According to DD-RSH-CAM, a Ga-on-Ti substitution (GaTi) in ordered PbZr0.5Ti0.5O3 (space group R3m) has a Ga off-site displacement, q = +3 of 0.15 Å.